Calculated properties

compound  symmetry  system  functional  result
K3Cl2Br  P-3m1  biaxial ε∥ = -1%, (0001) plane  LDA (VWN)  CBM effective mass 0.36 m_e
Ga2Cu  P-3m1  with the lattice vectors of Al2Cu  RPBE  density of electronic states g(E) within roughly 0.2 eV on either side of the Fermi level 0.277 states/eV per atom; ⟨vF⟩ 10.26 10⁵ m/s
ZnWO4  P2/c  +1.5% uniaxial strain along [100], other dimensions held  HSE06@PBE  computed lowest direct bandgap 4.790 eV
BaCaPd4P4  I4/mmm  -  r2SCAN  formation energy from the elements -0.8 eV per atom